[DFT (r2SCAN)] (001) tetragonal Ca2SnO2 surface (P4/nmm, No. 129) (remark: on the CaO side of (001), O next to Ca, H to O): energy of H2O's fragments side by side in r2SCAN = -0.89 eV
[DFT (r2SCAN)] (001) orthorhombic ordered RuGe0.5Si0.5 surface (Pmma, No. 51) (remark: on (001), O next to Ge and Ru, H to Ru): energy of H2O's fragments side by side in r2SCAN = 0.12 eV
[DFT (r2SCAN)] (103) orthorhombic Mg2In12Sn10PTe23 surface (Imm2, No. 44) (remark: on the MgIn9Sn2PTe11 side of (103), O next to In and Mg, H to P): energy of H2O's fragments side by side in r2SCAN = -0.52 eV
[DFT (r2SCAN)] (100) orthorhombic La3Ir2Zn surface (Pnma, No. 62) (remark: on (100), O next to La, H to Ir): energy of H2O's fragments side by side in r2SCAN = -3.06 eV